DFT-r2SCAN gives BaSc2Ge3O10 (space group #11) a second-order elastic constant C46 of 14.1 GPa.